Simulation summary

Within HSE06 on r2SCAN+rVV10 geometries, an unsupported (001) nanosheet comprising 3 cationic layers of t-ZrO$_2$ (P42/nmc) (indexed with a = 3.6 Å, b = 3.6 Å, c = 5.2 Å, no adsorbates) (remark: not checked against measurements; the k-mesh can miss a band edge) is found to have an ionisation energy (mean of both faces) of 8.33 eV, an electron affinity (mean of both faces) of 3.25 eV and a theoretical band gap (counting any surface states) of 5.1 eV. a vacuum-separated Hf$_{0.5}$Zr$_{0.5}$O$_2$ (011) slab containing 8 cation planes and constructed from the non-centrosymmetric orthorhombic structure (space group Pca2_1) (2 H$_2$O adsorbed per side and 1 H⁺ moved to the negative side from the positive side for every 37 Å², alternately stacked Hf and Zr planes, polar direction parallel to c) was studied in r2SCAN+rVV10 (remark: not checked against measurements; sensitive to the arrangement of H; the k-mesh can miss a band edge), where its ionisation energy (polarization's positive face) equals 7.16 eV, its ionisation energy (polarization's negative face) equals 5.80 eV, its electron affinity (polarization's positive face) equals 2.86 eV, its electron affinity (polarization's negative face) equals 1.50 eV and its theoretical band gap (counting any surface states) equals 4.3 eV. Within one-shot HSE06 on r2SCAN+rVV10 orbitals and geometries, a free-standing ($\bar{1}$11) slab of monoclinic (P21/c) HfO$_2$ with 5 cation layers (1 O adsorbed as peroxide per 44 Å² cell on each surface) (remark: this method missed its lab check; the k-mesh can miss a band edge) is found to have an ionisation energy (from the bulk band edge, mean of both faces) of 8.20 eV. a free-standing α-Ga$_2$O$_3$(01$\bar{1}$2) thin film (corundum, R$\bar{3}$c, 3 cation layers) (indexed with a = 5.0 Å, b = 5.0 Å, c = 13.4 Å, no adsorbates) was studied in r2SCAN+rVV10 (remark: the same calculation in HSE06 missed its lab check; the k-mesh can miss a band edge), where its ionisation energy (from the bulk band edge, face with the higher vacuum level) equals 8.57 eV and its ionisation energy (from the bulk band edge, face with the lower vacuum level) equals 7.18 eV.